DFT results

With PBEsol, we obtain for LiZn (Pm-3m) (remark: doubtful) an average Fermi velocity of 10.49 10⁵ m/s.
Calculations on simple cubic Sb (at p = 3 GPa) with PBEsol yield an average Fermi velocity of 16.44 10⁵ m/s.